{"compound": "gaseous AsS", "system": "name: arsenic monosulfide", "method": "ωB97M-V//ωB97X-D3(BJ)", "As 4p weight in the hole orbital created by vertical ionization [%]": 65, "S 3p weight in the hole orbital created by vertical ionization [%]": 34, "root-mean-square radius of the orbital emptied on vertical ionisation [angstrom]": 1.8}
{"compound": "gaseous As(SH)2", "system": "name: bis(sulfanyl)arsenic", "method": "ωB97M-V//ωB97X-D3(BJ)", "As 4p weight in the hole orbital created by vertical ionization [%]": 67, "S 3p weight in the hole orbital created by vertical ionization [%]": 32, "root-mean-square radius of the orbital emptied on vertical ionisation [angstrom]": 1.9}
{"compound": "gaseous As(CF3)2", "system": "name: bis(trifluoromethyl)arsenic", "method": "ωB97M-V//ωB97X-D3(BJ)", "As 4p weight in the hole orbital created by vertical ionization [%]": 90, "F 2p weight in the hole orbital created by vertical ionization [%]": 6, "root-mean-square radius of the orbital emptied on vertical ionisation [angstrom]": 1.5}
{"compound": "gaseous As(CF3)3", "system": "name: tris(trifluoromethyl)arsine", "method": "ωB97M-V//ωB97X-D3(BJ)", "As 4p weight in the hole orbital created by vertical ionization [%]": 58, "F 2p weight in the hole orbital created by vertical ionization [%]": 18, "As 4s weight in the hole orbital created by vertical ionization [%]": 12, "C 2p weight in the hole orbital created by vertical ionization [%]": 7, "root-mean-square radius of the orbital emptied on vertical ionisation [angstrom]": 1.8}